Calculated properties

AM05 predicts that W<sub>2</sub>Mo<sub>2</sub>Si<sub>7</sub>Ge (I4mm, no. 107) (external pressure of 4.5 GPa) has a calculated band gap of 0.00 eV.

evGW0@PBEsol predicts that Sc2S2Te (Immm) (+4.5% biaxial strain in the (100) plane) has a calculated E<sub>g</sub> (direct) of 2.758 eV.

PET-OMat-S (machine-learned potential) predicts that BaCu<sub>3</sub>O<sub>4</sub> (Cmmm, no. 65) (+2% biaxial strain parallel to (010)) has a strain energy per atom of 5.197 meV atom⁻¹ and a mean in-plane stress σ<sub>∥</sub> (positive = tensile) of 2.654 GPa.

WC predicts that SnPb<sub>3</sub> (Pm-3m, no. 221) has a DOS within ~0.4 eV of E<sub>F</sub> of 0.485 states/eV per atom.